Simulation summary

Formula & Theory & ΔE vs. initial structure [eV] \\
\hline
Si: silicon with 2 B and 1 Pt added, and 1 Si removed, in charge state −2, structure e901cb & DFT (r2SCAN) & -1.15 \\
HfO2: the (−111) surface of monoclinic HfO2 with 1 N and 3 H added, and 2 O removed, structure 6de324 & PBEsol & -1.69 \\
GaN: GaN with 1 C, 1 Ga and 1 O added, and 2 N removed, in charge state +1, structure 4caa27 & PBEsol & 0.39 \\
SiO2: α-quartz with 2 O added, structure bc11dd & DFT (r2SCAN) & -2.69 \\
Al2O3: α-Al2O3 with 1 O and 4 H added, in charge state +2, structure 2d8bd1 & PBEsol & -1.69 \\
Ru: the Ru(0001) surface with 2 O and 1 H added, structure bc2d7a & DFT (r2SCAN) & -0.38 \\